| crystal | system | functional | remark | net atomic charge of that N from Bader analysis [e] |
|---|---|---|---|---|
| one N atom replacing one O atom in a-InGaZnO4 at a reduced density of 5.24 g/cm³ | defect charge state 0, N forming bonds of 1.90 Å with Ga and of 2.17 and 2.18 Å with In | r²SCAN | a learned potential made the glass | -1.15 |